G0W0@ωB97X-D3(BJ)//ωB97X-D3(BJ) run on gaseous NH2I, name: iodoamine (remark: not checked against measurements) finished: vertical ionization energy from occupied level 6 (counted from the HOMO, degenerate levels as one) = 21.3 eV, vertical ionization energy from occupied level 7 (counted from the HOMO, degenerate levels as one) = 27.7 eV